A surface Hf atom (bonded to 6 O, and to O of the adsorbate; 1.1 Å below the adsorbate-free surface's top heavy atom) beside intact adsorbed H2O2 on hydroxyl-covered monoclinic HfO2(001) with a bridging OH density of 7.6 × 10¹⁴ cm⁻² (surface coverage 0.95 nm⁻²) was studied in r2SCAN ΔSCF on r2SCAN+rVV10 geometries (remark: its lab check passed, but had no case like this; less sure for a transition metal in a compound), where its Hf 4f7/2 BE shift from the substrate signal equals 0.00 eV, its ΔBE_initial(Hf 4f7/2) vs. substrate peak equals -0.22 eV and its Hf 4f7/2 final-state shift vs. the substrate line equals 0.22 eV.